Computed values

Calculations on a C atom (bonded to H and 2 O) of intact adsorbed HCOOH on adsorbate-free Cu (100) facet (adsorption density 0.99 nm⁻²) with PBEsol ΔSCF on r2SCAN+rVV10 geometries yield a C 1s BE (vs. E_F, one-point calibration to experiment) of 287.52 eV. With r2SCAN ΔSCF on r2SCAN+rVV10 geometries, we obtain for a C atom (in a molecule with no bond to the surface; bonded to 3 H and N; one of 2 alike) of intact adsorbed 1,3-dimethylimidazol-2-ylidene on hydroxylated α-Al2O3(0001), with 15.3 bridging OH per nm² (coverage 0.73 per nm²) a C 1s binding energy (referenced to the vacuum level of the adsorbate-free surface, calibrated to one measured line) of 290.96 eV. With RPBE ΔSCF on r2SCAN+rVV10 geometries, we obtain for a C atom (in CO; bonded to O, and to Ti of the surface) of the adsorbed product of the step W(CO)6 → W(CO)5* + CO* on pristine TiN(100) (adsorption density 0.86 nm⁻²) (remark: its lab check passed, but had no case like this; the program warned about the relaxation's electronic state; the product may have lower forms) a C 1s BE (vs. E_F, one-point calibration to experiment) of 285.70 eV. With PBEsol ΔSCF on r2SCAN+rVV10 geometries, we obtain for a C atom (in C6H8Ir; bonded to 2 H and 2 C; one of 2 alike) of the adsorbed product of the step O-H* + Ir(MeCp)(chd) → O-Ir(chd)* + MeCpH (chd = 1,3-cyclohexadiene) on (101) surface of α-cristobalite SiO₂ with a single-silanol density of 4.9 nm⁻² (adsorption density 0.61 nm⁻²) (remark: its lab check passed, but had no case like this; the product may have lower forms) a C 1s binding energy (referenced to the vacuum level of the adsorbate-free surface, calibrated to one measured line) of 290.36 eV. With PBEsol ΔSCF on r2SCAN+rVV10 geometries, we obtain for a C atom (in C2H5; bonded to 3 H and C) of the adsorbed product of the step GaEt3 → GaEt2* + Et* on clean m-HfO₂(-111) (adsorption density 0.76 nm⁻²) (remark: its lab check passed, but had no case like this; the product may have lower forms) a C 1s binding energy (referenced to the vacuum level of the adsorbate-free surface, calibrated to one measured line) of 289.32 eV. With HSE06 ΔSCF on r2SCAN+rVV10 geometries, we obtain for a C atom (bonded to 2 F and 2 C; C-F 1.31 to 1.42 Å, C-C 1.57 Å) of intact adsorbed octafluorocyclobutane on bare β-Si3N4(0001) (coverage 0.67 per nm²) (remark: its lab check passed, but had no case like this; the surface is metastable, as it has a lower form; at best metastable, as a reacted form is lower; less sure, as electrons probably drifted into a level that the hole pulls down) a C 1s binding energy (referenced to the vacuum level of the adsorbate-free surface, calibrated to one measured line) of 297.11 eV. Calculations on a C atom (in C6H18AlN3; bonded to 3 H and N; C-N 1.49 Å; one of 2 alike) of reacted Al(NMe2)3 (inserted into a surface Ge-Si bond) on H-terminated Si₀.₅Ge₀.₅(100)-(2×1) (one H per dimer atom) (adsorption density 0.82 nm⁻²) with PBEsol ΔSCF on r2SCAN+rVV10 geometries (remark: its lab check passed, but had no case like this; one random arrangement of the alloy; other products may be lower) yield a C 1s binding energy (referenced to the vacuum level of the adsorbate-free surface, calibrated to one measured line) of 290.52 eV. With r2SCAN ΔSCF on r2SCAN+rVV10 geometries, we obtain for a C atom (bonded to 2 F and C, and to W of the surface; one of 2 alike) of intact adsorbed hexafluorobutadiene on adsorbate-free W (110) facet (adsorption density 0.88 nm⁻²) (remark: its lab check passed, but had no case like this; at best metastable, as a reacted form is lower) a C 1s BE (vs. E_F, one-point calibration to experiment) of 287.43 eV.